First-principles data

Compound  Symmetry  Case  Theory  Result
CdMgSe3Zn  P3m1  -  MACE-MPA-0 (machine-learned potential)  volume 27.0 Å³/atom
Cs2TiBr5I  I4mm  +1% biaxial strain in the (110) plane  r²SCANh+SOC  calculated band gap 1.87 eV
AlF6Sb  C2/m  -  GGA-PBEsol  lowest optical phonon at the zone centre (negative if imaginary) -35.64 cm⁻¹; mean electronic relative permittivity 2.453; long-wavelength refractive index (mean over directions) 1.566
Ag2Gd3Ni  P4/mmm  -  GGA-PBEsol  formation energy -0.31 eV/atom
Mn4NbTi  F-43m  -  GGA-PBEsol  bulk modulus 230 GPa
Ti2Pt2SiGe  P-4m2  -  mBEEF  energy of mixing from TiPtGe and TiPtSi in the F-43m structure -0.341 meV/atom
HfO3Sr  R-3  (0001)-plane biaxial strain: +2%  GGA-PBEsol  energy relative to the unstrained cell 10.56 meV/atom; mean in-plane stress, positive in tension 5.738 GPa
LuAlNb2O8  Cm  -  r²SCAN  density 5.354 g/cm³; mean distance to the nearest neighbour 1.911 Å; lattice constant a 12.73 Å; lattice constant b 3.864 Å; lattice constant c 6.792 Å; β of the conventional cell 106.7 °